{"compound": "4H-SiC", "system": "substitutional erbium on the carbon site, 4H polytype, quasi-cubic (k) C site, charge +3, Er relaxed off the site, like an interstitial beside a vacancy, no free-carrier scattering, averaged over directions", "method": "r2SCAN + T-matrix and Boltzmann transport", "remark": "this method missed its lab check on dopants that give free carriers; the defect's scattering is probably a little low", "phonon thermal conductivity at room temperature and a defect density of 1 × 10¹⁷ cm⁻³ [W/mK]": 422, "phonon thermal conductivity at room temperature and a defect density of 1 × 10¹⁸ cm⁻³ [W/mK]": 381, "κL at room temperature with 1 × 10¹⁹ defects/cm³ [W/mK]": 246, "phononic thermal conductivity at room temperature with 1 × 10²⁰ defects per cubic centimeter [W/mK]": 93.0}